formula	space group	method	result
MoPd$_3$	I4/mmm, #139	DFT (r2SCAN)	number of electrons in occupied 4d states per Mo atom 5.1; mean energy of the filled molybdenum 4d states measured from the Fermi level -2.80 eV; number of electrons in occupied 4d states per Pd atom 9.2; mean energy of the filled palladium 4d states measured from the Fermi level -3.55 eV
La5RhSn2	Pbam	DFT (r2SCAN)	avg. Bader charge (La) 1.17 e; avg. Bader charge (Rh) -2.05 e; avg. Bader charge (Sn) -1.91 e